We ran DFT (r2SCAN) on BeZn3SeTe3 [Pmm2] and found that its volume is 25.5 Å³/atom.

We ran WC on Na3Sr3AsSb2 [P-62m] (at 3 GPa) and found that its volume is 27.5 Å³/atom.

When Au3PSe4 [Pmn21] is calculated with DFT (r2SCAN), the volume is 24.7 Å³/atom.

When Y2O2Se [P-3m1] (+2.4% biaxial strain in the (0001) plane) is calculated with PET-OMat-S (machine-learned potential), the volume is 18.0 Å³/atom.

We ran DFT (r2SCAN) on Fe2ZnGaAl2 [Amm2] and found that its volume is 12.5 Å³/atom.

When GaBF4 [I-42m] is calculated with DFT-PBEsol, the volume is 14.8 Å³/atom.

We ran DFT-PBEsol on Rb2TeCl4I2 [I4/m] and found that its volume is 35.1 Å³/atom.

We ran hybrid DFT (HSE06) on Sc4SnO2Se [P-6m2] and found that its volume is 15.9 Å³/atom.